Computed values

With r2SCAN+SOC, we obtain for CaGa2SiO6 (C2/c) a valence spin splitting of 0.00 meV, a valence spin splitting coefficient α of 0.00 eV Å, a conduction spin splitting of 0.00 meV and a conduction spin splitting coefficient α of 0.00 eV Å.
Calculations on BaMg2Sb2 (P-3m1) with r2SCAN+SOC yield a valence split off energy of 0.64 eV, a valence spin splitting of 0.00 meV, a valence spin splitting coefficient α of 0.00 eV Å, a conduction spin splitting of 0.00 meV and a conduction spin splitting coefficient α of 0.00 eV Å.
Calculations on AgBiPdSe3 (P212121) with DFT-HSE06 yield a calculated least direct gap of 1.15 eV, a calculated band gap with spin-orbit coupling of 0.89 eV and a calculated least direct gap with spin-orbit coupling of 0.99 eV.
Calculations on Ge3La4 (I-43d) with DFT-r2SCAN yield a colour CIELAB (L*) of 73, a colour CIELAB (a*) of -2, a colour CIELAB (b*) of 1 and a colour CIELAB (C*) of 3.